First-principles data

α-quartz SiO2 in No. 154, substitutional Y on the Si site, N↑ − N↓ equivalent to 1 μB at q = 0 and 0 μB at q = -1 by r2SCAN (remark: it has rearranged away from the named sites; from an extrapolated curve; such barriers missed their lab check, and real ones can be far lower) -> classical capture barrier from the configuration-coordinate curves (hole capture at charge -1) 0.08 eV
beta-Ga2O3, substitutional Te on the O site, O site, CN = 3 (Ga), d_avg = 1.91 Å, M = 0 μB (q = +4), 1 μB (q = +3) by HISS (remark: the same atoms are lower as another defect; a lower electronic state was found; one charge is never the lowest (negative U); one vibration describes it poorly; an unsure charge correction; the host also self-traps holes; such barriers missed their lab check, and real ones can be far lower) -> classical capture barrier from the configuration-coordinate curves (hole capture at charge +3) 0.14 eV
monoclinic HfO2 in P21/c, interstitial B, net spin 0 μB at charge +1 and 1 μB at charge 0 by HISS (remark: one charge is never the lowest (negative U); from an extrapolated curve; such barriers missed their lab check, and real ones can be far lower) -> classical capture barrier from the configuration-coordinate curves (electron capture at charge +1) 0.02 eV, Marcus capture barrier (electron capture at charge +1) 0.04 eV
ZB GaAs, substitutional Ni on the Ga site, N↑ − N↓ equivalent to 3 μB at q = 0 and 2 μB at q = -1 by DD-r²SCAN (remark: from an extrapolated curve; such barriers missed their lab check, and real ones can be far lower) -> classical capture barrier from the configuration-coordinate curves (electron capture at charge 0) 1.46 eV, classical capture barrier from the configuration-coordinate curves (hole capture at charge -1) 0.03 eV